MnZnSe$_2$ (C2/m), -1% biaxial strain in the (001) plane; PET-OMat-S (machine-learned potential); volume: 19.6 Å³ per atom
GeSb$_2$Se$_4$ (I$\bar{4}$m2); rev-vdW-DF2; volume: 26.3 Å³ per atom